Simulation summary

Crystal	Symmetry	Theory	Remark	Excess enthalpy over a mechanical mixture of Pmma Cd4LaZn and Pmma Cd4LaLi [meV atom⁻¹]
Cd8La2LiZn	Pmm2	vdW-DF2	doubtful: it includes the strain energy of another functional's geometry	0.636